compound; system; method; remark; initial-state O 1s core-level shift (CLS) from the mean O binding energy in the defect-free film [eV]; O 1s binding energy shift without final-state effects, relative to the same atom in the absence of the defect [eV]
low-density a-InGaZnO4 model with ρ = 5.53 g·cm⁻³; "O atom (bonded to 2 Ga and 1 Zn; to 1 Ga and 3 Zn without the defect; 2.83 Å from the defect) at interstitial H (charge -1; as H on metal; nearest metals Ga at 1.5 Å, Ga at 2.7 Å, Ga at 2.8 Å, Ga at 3.2 Å and Zn at 3.3 Å)"; r2SCAN; "not checked against measurements; a learned potential made the glass; usually not the lowest form at this charge; includes a lasting rearrangement of the glass; without the cell's charged background, about 0.2 eV higher per unit of positive charge; with the core hole its sign may differ"; 0.03; -0.02
a-In–Ga–Zn–O with cation ratio In:Ga:Zn = 3:1:1; "O atom (bonded to 3 In and 1 Ga; 3.30 Å from the defect) at an O vacancy (charge +2; the missing O was bonded to 2 In and 1 Ga; nearest metals Ga at 2.1 Å, In at 2.2 Å, In at 2.3 Å, In at 3.1 Å and Zn at 3.4 Å)"; r2SCAN; "not checked against measurements; a learned potential made the glass; without the cell's charged background, about 0.2 eV higher per unit of positive charge; with the core hole its sign may differ"; 0.28; 0.04
amorphous Ga2O3; "O atom (bonded to 3 Ga; 3.98 Å from the defect) at interstitial H (charge -1; as H on metal; nearest metals Ga at 1.5 Å, Ga at 2.4 Å, Ga at 3.1 Å, Ga at 3.2 Å and Ga at 3.3 Å)"; r2SCAN; "not checked against measurements; a learned potential made the glass; usually not the lowest form at this charge; without the cell's charged background, about 0.2 eV higher per unit of positive charge; with the core hole its sign may differ"; -0.29; -0.03
a-In–Ga–Zn–O with cation ratio In:Ga:Zn = 5:1:6; "O atom (bonded to 2 In and 2 Zn; to 1 In and 3 Zn without the defect; 2.56 Å from the defect) at an O vacancy holding two H (charge 0; as two H on metals; the missing O was bonded to 1 In and 2 Zn; nearest metals Zn at 1.9 Å, In at 2.1 Å, Zn at 2.1 Å, Zn at 2.8 Å and Zn at 3.0 Å)"; r2SCAN; "not checked against measurements; a learned potential made the glass; includes a lasting rearrangement of the glass; with the core hole its sign may differ"; 0.25; 0.32
a-In–Ga–Zn–O with cation ratio In:Ga:Zn = 2:3:1; "O atom (bonded to 1 In and 2 Ga; 2.69 Å from the defect) at an O vacancy holding one H (charge +1; as H on metal; the missing O was bonded to 2 Ga and 1 Zn; nearest metals Ga at 1.7 Å, Zn at 2.2 Å, Ga at 2.2 Å, Zn at 2.8 Å and Ga at 3.2 Å)"; r2SCAN; "not checked against measurements; a learned potential made the glass; includes a lasting rearrangement of the glass; without the cell's charged background, about 0.2 eV higher per unit of positive charge; with the core hole its sign may differ"; 0.30; -0.09
a-GaZnO (Ga:Zn = 1:1); "O atom (bonded to 2 Ga and 2 Zn; to 1 Ga and 2 Zn without the defect; 3.81 Å from the defect) at interstitial H (charge -1; as a hydroxyl; nearest metals Zn at 2.2 Å, Zn at 2.4 Å, Ga at 2.5 Å, Ga at 3.0 Å and Ga at 3.0 Å)"; r2SCAN; "not checked against measurements; a learned potential made the glass; metals trap two of the electrons; includes a lasting rearrangement of the glass; without the cell's charged background, about 0.2 eV higher per unit of positive charge; with the core hole its sign may differ"; 0.45; 0.78
a-InGaO (In:Ga = 1:5); "O atom (bonded to 4 Ga; 3.66 Å from the defect) at interstitial H (charge -1; as a hydroxyl; nearest metals Ga at 2.2 Å, Ga at 2.4 Å, In at 2.7 Å, In at 3.0 Å and Ga at 3.2 Å)"; r2SCAN; "not checked against measurements; a learned potential made the glass; metals trap two of the electrons, and in HSE06 such forms are almost never as stable as charge +1; includes a lasting rearrangement of the glass; without the cell's charged background, about 0.2 eV higher per unit of positive charge; with the core hole its sign may differ"; 0.06; -0.02
a-In–Ga–Zn–O with cation ratio In:Ga:Zn = 1:1:2; "O atom (bonded to 1 In, 1 Ga and 2 Zn; 3.09 Å from the defect) at interstitial H (charge +1; as a hydroxyl; nearest metals Ga at 2.4 Å, Zn at 2.5 Å, Ga at 2.7 Å, Zn at 2.8 Å and In at 2.9 Å)"; r2SCAN; "not checked against measurements; a learned potential made the glass; without the cell's charged background, about 0.2 eV higher per unit of positive charge; with the core hole its sign may differ"; 0.75; 0.27
amorphous In2O3 (a-In2O3); "O atom (bonded to 3 In; to 4 In without the defect; 3.48 Å from the defect) at interstitial H (charge +1; as a hydroxyl; nearest metals In at 2.4 Å, In at 2.7 Å, In at 2.7 Å, In at 2.8 Å and In at 2.8 Å)"; r2SCAN; "not checked against measurements; a learned potential made the glass; without the cell's charged background, about 0.2 eV higher per unit of positive charge; with the core hole its sign may differ"; -0.28; 0.11
a-InGaO (In:Ga = 1:2); "O atom (bonded to 2 In and 1 Ga; 2.84 Å from the defect) at an O vacancy holding two H (charge +2; as one H on metal and a hydroxyl; the missing O was bonded to 2 In and 1 Ga; nearest metals Ga at 1.9 Å, In at 2.3 Å, In at 2.4 Å, In at 3.4 Å and Ga at 3.5 Å)"; r2SCAN; "not checked against measurements; a learned potential made the glass; includes a lasting rearrangement of the glass; without the cell's charged background, about 0.2 eV higher per unit of positive charge; with the core hole its sign may differ"; -0.45; 0.08
amorphous In-Ga-Zn oxide (In:Ga:Zn = 4:1:1); "O atom (bonded to 1 In, 1 Ga and 1 Zn; to 2 In, 1 Ga and 1 Zn without the defect; 1.79 Å from the defect) at an O vacancy (charge +2; the missing O was bonded to 3 In and 1 Ga; nearest metals Ga at 2.3 Å, In at 2.6 Å, In at 2.6 Å, In at 2.6 Å and Zn at 2.7 Å)"; r2SCAN; "not checked against measurements; a learned potential made the glass; without the cell's charged background, about 0.2 eV higher per unit of positive charge; with the core hole its sign may differ"; 0.27; 0.10
a-GaZnO (Ga:Zn = 5:1); "O atom (bonded to 2 Ga and 2 Zn; 2.87 Å from the defect) at interstitial H (charge +1; as a hydroxyl; nearest metals Ga at 2.4 Å, Ga at 2.5 Å, Ga at 2.9 Å, Ga at 3.0 Å and Ga at 3.0 Å)"; r2SCAN; "not checked against measurements; a learned potential made the glass; without the cell's charged background, about 0.2 eV higher per unit of positive charge; with the core hole its sign may differ"; 0.47; 0.11
a-InGaO (In:Ga = 1:1); "O atom (bonded to 2 In and 1 Ga; 3.88 Å from the defect) at interstitial H (charge +1; as a hydroxyl; nearest metals In at 2.5 Å, Ga at 2.7 Å, In at 2.7 Å, In at 2.8 Å and Ga at 2.9 Å)"; r2SCAN; "not checked against measurements; a learned potential made the glass; without the cell's charged background, about 0.2 eV higher per unit of positive charge; with the core hole its sign may differ"; -0.84; 0.00
a-In–Ga–Zn–O with cation ratio In:Ga:Zn = 1:2:1; "O atom (bonded to 2 In and 1 Ga; to 3 In and 1 Ga without the defect; 3.09 Å from the defect) at an O vacancy with one H 3.9 Å away (charge -1; as H on metal; the missing O was bonded to 1 In and 2 Ga; the metals nearest to the vacant site are In at 1.4 Å, Ga at 1.7 Å, Zn at 2.2 Å, Ga at 2.8 Å and Zn at 3.6 Å)"; r2SCAN; "not checked against measurements; a learned potential made the glass; metals trap two of the electrons, and in HSE06 such forms are almost never as stable as charge +1; without the cell's charged background, about 0.2 eV higher per unit of positive charge; with the core hole its sign may differ"; -0.34; -0.12
amorphous In-Ga-Zn oxide (In:Ga:Zn = 1:4:1); "O atom (bonded to 1 Ga and 2 Zn; 3.16 Å from the defect) at an O vacancy holding two H (charge 0; as two H on metals; the missing O was bonded to 3 Ga and 1 Zn; nearest metals Ga at 1.7 Å, Ga at 2.0 Å, Ga at 2.4 Å, Zn at 2.7 Å and Ga at 3.5 Å)"; r2SCAN; "not checked against measurements; a learned potential made the glass; with the core hole its sign may differ"; -0.83; 0.01
amorphous Ga-Zn oxide (Ga:Zn = 1:2); "O atom (bonded to 2 Ga and 1 Zn; 3.44 Å from the defect) at an O vacancy holding one H (charge +1; as H on metal; the missing O was bonded to 4 Zn; nearest metals Zn at 1.7 Å, Zn at 1.9 Å, Zn at 2.1 Å, Zn at 2.4 Å and Zn at 3.4 Å)"; r2SCAN; "not checked against measurements; a learned potential made the glass; without the cell's charged background, about 0.2 eV higher per unit of positive charge; with the core hole its sign may differ"; -0.03; -0.06